DFT results

formula	symmetry	case	measured	functional	cohesive energy E_coh [eV per atom]
pentavanadium trisilicide	#140	-	-	r2SCAN meta-GGA	5.28
α-BiB3O6	C2	-	-	r2SCAN meta-GGA	6.05
yttrium(III) chloride	#12	using the r2SCAN-rVV10 relaxed structure	cohesive energy = 4.64 eV per atom (heats of formation)	diffusion Monte Carlo	4.76
SbAs	R3m	-	-	r2SCAN+rVV10	2.94
rock salt rubidium iodide	#225	-	cohesive energy = 515 kJ/mol (heats of formation)	r2SCAN meta-GGA	2.72
L12 YPd3	Pm-3m	-	-	r2SCAN meta-GGA	4.99
zircon-type ZrSiO₄	-	-	-	r2SCAN meta-GGA	7.04
SrSeO4	P21/c	-	-	r2SCAN meta-GGA	4.47
rock salt europium monosulfide	-	-	cohesive energy = 4.44 eV per atom (298 K)	r2SCAN meta-GGA	5.04
Mn₂ZnAs₂	#164	-	-	r2SCAN+rVV10	3.24
La4FeSb2Se10	Pbcm	-	-	r2SCAN+rVV10	4.72
TlAsSe2	P21/c	-	-	r2SCAN meta-GGA	2.79
KFeO2	Pbca	-	-	r2SCAN meta-GGA	4.61
vanadium metal	#229	-	cohesive energy = 5.3 eV per atom (0 K)	r2SCAN+rVV10	4.93
CeRhAs	#62	-	-	r2SCAN meta-GGA	5.35
Heusler Mn₂VAl	-	-	-	r2SCAN meta-GGA	4.04
C15 HfV₂	-	-	-	r2SCAN meta-GGA	5.21
C15 ZrV₂	#227	-	-	r2SCAN+rVV10	5.21
lithium triniobate	#14	-	-	r2SCAN meta-GGA	6.50
gadolinium dicarbide	#139	-	-	r2SCAN+rVV10	6.90
CaCl2-type calcium dibromide	-	using the r2SCAN-rVV10 relaxed structure	cohesive energy = 3.76 eV per atom (heats of formation)	diffusion Monte Carlo	3.92
Fe₄O₅	#63	-	-	r2SCAN meta-GGA	5.15
YAl2	Fd-3m	-	-	r2SCAN meta-GGA	4.35
3C-carborundum	#216	-	cohesive energy = 6.34 eV per atom (β (cubic))	r2SCAN+rVV10	6.59
Hg2SO4	P2/c	-	-	r2SCAN meta-GGA	3.23
BaAg₂SnS₄	#23	-	-	r2SCAN meta-GGA	3.77
delta-molybdenum mononitride	#186	-	-	r2SCAN meta-GGA	5.72
CuSO₄·5H₂O	#2	-	-	r2SCAN+rVV10	3.82
rock salt ytterbium(II) sulfide	#225	-	cohesive energy = 199.4 kcal/mol, or 4.323 eV per atom (mass spectrometry)	r2SCAN+rVV10	5.17
Ni3P	I-4	-	-	r2SCAN meta-GGA	4.76
KAg₂SbS₃	#2	-	-	r2SCAN meta-GGA	3.11
B2 ScIr	Pm-3m	-	-	r2SCAN meta-GGA	6.68